First-principles data

| Crystal | Case | Method | Remark | Thermodynamic threshold energy at 0 K [eV] |
|---|---|---|---|---|
| gas-phase dissociative electron attachment e⁻ + CF3CH=CF2 → CF2=CH⁻ + CF3 | parent molecule: 1,1,3,3,3-pentafluoropropene | B2GP-PLYP-D3(BJ)//ωB97X-D3(BJ) | not checked against measurements | 2.82 |
| electron-induced loss of a singly charged iodine cation from gas-phase GaCl₂I leaving neutral GaCl₂ and 2 free electrons | - | B2GP-PLYP-D3(BJ)//ωB97X-D3(BJ) | not checked against measurements | 13.21 |
| the gas-phase ion-pair formation e⁻ + B(vinyl)Cl2 → BCl2⁺ + C2H3⁻ + e⁻ | - | B2GP-PLYP-D3(BJ)//ωB97X-D3(BJ) | not checked against measurements | 11.67 |
| gas-phase electron–IrHF₃ collision process yielding the IrF₃⁺ fragment ion, a neutral H atom and 2 free electrons | - | ωB97M-V//ωB97X-D3(BJ) | not checked against measurements; includes a large, rough spin-orbit shift; a ground state's spin is unsure | 13.29 |
| gas-phase electron-impact dissociative ionization InF(OH) + e⁻ → OH⁺ + InF + 2e⁻ | - | ωB97M-V//ωB97X-D3(BJ) | not checked against measurements | 14.46 |
| dissociative electron capture by gaseous SiHF to give SiF⁻ and atomic hydrogen | - | B2GP-PLYP-D3(BJ)//ωB97X-D3(BJ) | not checked against measurements | 2.28 |
| gas-phase electron–C₂H₅Br collision process yielding the C₂H₅⁺ fragment ion, a neutral Br atom and 2 free electrons | parent molecule: bromoethane | ωB97M-V//ωB97X-D3(BJ) | - | 10.90 |
| dissociative electron capture by gaseous SiHFClI to give SiHFI⁻ and atomic chlorine | - | B2GP-PLYP-D3(BJ)//ωB97X-D3(BJ) | not checked against measurements | 2.39 |
| the gas-phase dissociative ionization e⁻ + GeH2(SMe2) → GeH2 + Me2S⁺ + 2 e⁻ | - | ωB97M-V//ωB97X-D3(BJ) | not checked against measurements | 9.50 |
| the gas-phase dissociative ionization e⁻ + BCl3(thf) → BCl3 + THF⁺ + 2 e⁻ | thf: tetrahydrofuran | PBE0-D3(BJ)//ωB97X-D3(BJ) | not checked against measurements | 9.76 |
| gas-phase dissociative ionization e⁻ + ZrCl3(NEtMe) → ZrCl3 + NEtMe⁺ (rearranged) + 2 e⁻ | - | B2GP-PLYP-D3(BJ)//ωB97X-D3(BJ) | not checked against measurements | 9.20 |
| gas-phase ion-pair formation e⁻ + Ta(NtBu)F2 → Ta(NtBu)F⁺ + F⁻ + e⁻ | - | B2GP-PLYP-D3(BJ)//ωB97X-D3(BJ) | not checked against measurements | 10.22 |
| dissociative electron capture by gaseous Hf(O)H₂ to give HfH₂⁻ and atomic oxygen | - | PBE0-D3(BJ)//ωB97X-D3(BJ) | not checked against measurements | 7.19 |
| gas-phase dissociative ionization e⁻ + tBuOH → (CH3)2COH⁺ + CH3 + 2 e⁻ | parent molecule: tert-butanol | CCSD(T)//ωB97X-D3(BJ) | - | 9.83 |
| the gas-phase ion-pair formation e⁻ + GaHF → GaF⁺ + H⁻ + e⁻ | - | PBE0-D3(BJ)//ωB97X-D3(BJ) | not checked against measurements | 10.76 |
| the gas-phase dissociative electron attachment e⁻ + nHexNH2 → CH3CH2CH2CH2CH2⁻ + CH2NH2 | parent molecule: hexylamine | B2GP-PLYP-D3(BJ)//ωB97X-D3(BJ) | not checked against measurements | 3.47 |
| the gas-phase dissociative electron attachment e⁻ + Co(EtCp)2 → Co(EtCp) + EtCp⁻ | - | B2GP-PLYP-D3(BJ)//ωB97X-D3(BJ) | not checked against measurements | 2.10 |
| gas-phase dissociative electron attachment e⁻ + Ru(CO)3(NMe3) → Ru(CO)2(NMe3)⁻ + CO | - | r2SCAN-D4//ωB97X-D3(BJ) | not checked against measurements | 1.19 |
| dissociative electron attachment to gas-phase CH₂FCH=CH₂ giving H⁻ + CH₂FCCH₂ | parent molecule: 3-fluoropropene | PBE0-D3(BJ)//ωB97X-D3(BJ) | not checked against measurements | 3.89 |
| polar dissociation of an isolated BaCl₂ molecule to BaCl⁺ and Cl⁻ by electron impact | - | B2GP-PLYP-D3(BJ)//ωB97X-D3(BJ) | not checked against measurements | 6.35 |
| Sn(OH)₂ + H⁻ channel of DEA to gaseous SnH(OH)₂ | - | CCSD(T)//ωB97X-D3(BJ) | not checked against measurements | 0.15 |
| gas-phase dissociative ionization e⁻ + InMe2(Me-amd) → InMe(Me-amd) + CH3⁺ + 2 e⁻ | Me-amd: N,N'-dimethylacetamidinato | r2SCAN-D4//ωB97X-D3(BJ) | not checked against measurements | 12.64 |
| polar dissociation of an isolated CHF₂Cl molecule to CF₂Cl⁺ and H⁻ by electron impact | - | ωB97M-V//ωB97X-D3(BJ) | not checked against measurements | 11.93 |
| the gas-phase dissociative ionization e⁻ + GeEtCl → GeEt⁺ + Cl + 2 e⁻ | - | ωB97M-V//ωB97X-D3(BJ) | not checked against measurements | 10.92 |